Simulation summary

r²SCAN predicts that the N_O-C_O complex in alpha-quartz SiO2 (most stable geometry for each charge state) (remark: depends on the cell's size; not checked against measurements) has a lowest eigenvalue of the elastic dipole tensor in charge state +1, with the Fermi level at the VBM (positive for lattice expansion) of -12.9 eV, a median eigenvalue of Pij for q = +1 and EF = Ev (positive = lattice expansion) of -3.2 eV and a highest principal component of the elastic dipole tensor, P_max (charge state +1, Fermi level at the valence band maximum, positive for expansion of the host) of 1.8 eV.
r2SCAN+rVV10//rev-vdW-DF2 gives CH2CCHC* → CH2C* + CHC* on Ir(111) precovered with 3.9 O atoms/nm² (surface cell area 1.03 nm²) (remark: the same calculation in rev-vdW-DF2 missed its lab check on clean surfaces' barriers) an activation energy (Ea) relative to the adsorbed reactant state of 1.48 eV, a transition-state energy relative to the separately adsorbed products of 1.03 eV and a transition-state energy relative to that on the clean surface, both referenced to the gas phase of 0.34 eV.
HSE06 gives the V_Ga-S_As complex in GaAs (most stable geometry for each charge state) a charge-state -1 relaxation volume, Fermi level pinned to the valence band edge of -15.3 Å3, a V_rel (q = -1, EF = CBM) of -34.1 Å3, a minimum dE_f/dε over defect orientations for biaxial tensile strain in the (001) plane, q = -1, EF at the VBM of 58 meV/%, a (dE_f/dε_∥)_max over orientations, (001) biaxial strain, tension positive, q = -1, EF = E_VBM of 90 meV/%, a minimum ∂E_form/∂ε over orientations, uniaxial tension along [110] with lateral relaxation, charge state -1, Fermi level at Ev of 15 meV/% and a max. dE_f/dε over orientations (uniaxial stress ∥ [110], tensile ε > 0, q = -1, EF = E_VBM) of 73 meV/%.
rev-vdW-DF2 predicts that an ordered monolayer of the sulfonic acid C6H6O3S (R-SO3H → RSO3* + ½ H2, R = phenyl) on bare Ni(111) (3.85 molecules per nm², 2 per cell) (remark: not checked against measurements; uncertain by about 0.2 μB) has a m_spin(coated FM slab) − m_spin(uncoated FM slab) of 0.2 μB per molecule.
binary-encounter-Bethe (BEB) theory on Hartree-Fock orbitals with an ωB97M-V threshold gives gaseous NbCl5(PMe3) (name: pentachloro(trimethylphosphine)niobium) (remark: not checked against measurements) an electron-impact total ionization cross section (TICS) at 10 eV of 0.0660 Å², an electron-impact total ionization cross section (TICS) at 12 eV of 0.460 Å², an electron-impact total ionization cross section (TICS) at 15 eV of 3.16 Å², an electron-impact total ionization cross section (TICS) at 20 eV of 10.4 Å², an electron-impact total ionization cross section (TICS) at 30 eV of 20.4 Å² and an electron-impact total ionization cross section (TICS) at 50 eV of 28.6 Å².
G0W0@ωB97X-D3(BJ)//ωB97X-D3(BJ) gives gaseous Mg(OiPr)2 (name: diisopropoxomagnesium) an electron binding energy of occupied level 1, numbered downward from the highest with degenerate levels taken together of 9.7 eV.
r2SCAN on r2SCAN+rVV10 geometries predicts that a C atom (bonded to 3 H and C; one of 4 alike) of intact adsorbed SiH3(NiPr2) on bare cubic TaN(100), distorted (coverage 0.65 per nm²) (remark: the thin slab distorts; the surface is metastable, as it has a lower form; at best metastable, as a reacted form is lower) has an initial-state Bader charge of C (no core hole) of 0.04 e and a difference between the highest and lowest initial-state C 1s shifts of like atoms of 0.09 eV.
ωB97M-V/SMD//B3LYP-D4 with 12 explicit outer waters gives aqueous-phase [Cd(C6H6O7)(H2O)3] (octahedral, singlet, ligand bound by 1 alcohol OH and 2 carboxyl O, protonated at carboxyl O and coordinated alcohol O; ligand, in any protonation state: citrate) a total IAO charge on the outer water molecules of 0.16 e.
RPBE on rescaled r2SCAN geometries predicts that a free-standing 1.17 nm thick (001) film of TaAs (space group I41md) (8 atomic layers, unlike faces with the top one Ta-terminated, with 8.4 O atoms/nm² adsorbed in an ordered layer on the top face, 300 K, current along the less conductive in-plane <100> axis) (remark: not checked against measurements; for the clean film: a lower magnetic state may have been missed) has a fraction of the adsorbate-free film's ballistic conductance along the same lattice direction of 0.877.
r²SCAN gives Co_Si at the 90° Shockley partial in Si (space group #227) (Burgers vector 1/6⟨112⟩, line along ⟨110⟩, glide plane (111), core structure: glide set, with the double-period reconstruction, one defect per 15.4 Å of line) (remark: this method missed its lab check) a defect–dislocation binding energy at midgap EF, q = 0 at the core and q = -1 in the bulk, positive for attraction of 0.75 eV, a defect–dislocation interaction energy at defect charge q = 0, with attraction counted as positive of 0.65 eV and a defect–dislocation interaction energy at defect charge q = -1, with attraction counted as positive of 0.88 eV.
r2SCAN with HSE06 band edges predicts that Pd_i in B4C (space group #8) (remark: a lower state may be missing; such peaks were too low in GaN) has a photoluminescence peak energy for radiative recombination of a conduction-band electron with the defect in charge state +1 of 2.71 eV.
r2SCAN+rVV10 predicts that the etch step (*Ge)SiH2Cl + HF(g) + H2O(g) → *GeH + H2O(g) + SiH2ClF(g) (HF breaking the last Si-Ge back bond, with H2O as the proton's relay) on Ge(111) surface with each topmost Ge atom bonded to one H atom (1.25 nm² surface cell) (remark: this method missed its lab check on barriers) has an activation energy from the adsorbed state of 0.87 eV, a transition-state energy minus the sum of the isolated reactant energies of 0.05 eV and a reverse barrier height measured from the adsorbed product state of 1.45 eV.
TASK on r2SCAN geometries gives β-Ga2O3 (C2/m) with As on 4.17% of the Ga sites (1.6×10²¹ cm⁻³) (periodic array of neutral dopants, site beside 6 O, at the undoped r2SCAN lattice, site symmetry m, no spin-orbit coupling) (remark: not checked against measurements; another form is close in energy, and other methods may prefer it) an Ev(doped) − Ev(undoped) for the lowest sublevel of the split edge of -0.072 eV, a lowest-sublevel spectral weight of the split valence band edge Ev of 12 %, a doping-induced shift of the second-lowest VBM-derived level of -0.029 eV and a spectral weight of the second-lowest sublevel of the split valence band edge of 81 %.
r2SCAN+rVV10 predicts that one Ar atom in amorphous HfAl2O5 network (static geometry at the minimum-energy site of one simulation cell, centre 2.03 Å from the closest atom of the guest-free glass, closest contact Ar···O = 2.67 Å) (remark: a learned potential made the glass; bonds of the glass change) has a net charge on the Ar atom by Bader partitioning of -0.05 e, a max. glass-atom displacement of 1.94 Å, a strain energy of the glass network of 0.42 eV and a residual E_strain (gas removed) of 0.11 eV.
rev-vdW-DF2 predicts that a bilayer of α-In2Se3-type In2Te3 (fourfold side down) on α-In2Se3-type In2Te3 (fourfold side up) sliding from AcBbA BcCaB to AcBbA CaAbC stacking (stacking sequence read from the bottom up, capital letters denote anions) (remark: the same calculation in r2SCAN+rVV10 missed its lab check; a layer's own planes slip at some shifts, so it may keep its form only by symmetry; sensitive to the choice of valence shells) has a shear DW width (FK model) of 3.10 nm.
r²SCAN gives the H_i-V_S complex in molybdenite (MoS2) (space group #194) (2H polytype, at the measured lattice, charge +1, C3v symmetry, local vibrational mode: the highest of 2) a harmonic vibrational wavenumber of 1056 cm-1 and a harmonic wavenumber with deuterium substituted for the hydrogen atom of the defect of 750 cm-1.